First-principles data

Q: What does HSE06 ΔSCF on r2SCAN+rVV10 geometries give for a surface Ge atom (bonded to 3 Ge, and to Si of the adsorbate; 0.5 Å below the adsorbate-free surface's top heavy atom) beside reacted SiH2I2 (split into H2ISi (on Ge) and I (on Ge)) on Ge(100)-p(2×2) (clean, buckled dimers) (coverage 0.78 per nm²) (remark: its lab check passed, but had no case like this; a 3p hole stands in for the 3d one; other products may be lower)?
A: The Ge 3d5/2 binding energy (referenced to the vacuum level of the adsorbate-free surface, calibrated to one measured line) is 34.04 eV and the Ge 3d5/2 CLS relative to the substrate component is 0.22 eV.